r2SCAN predicts that Y3Au2Al3 intermetallic (space group #189) has a DOS(EF) (with SOC) of 0.55 per eV per atom. r2SCAN predicts that Y3Rh3In2Sn intermetallic (space group #38) has a ΔHf of -0.9 eV atom⁻¹.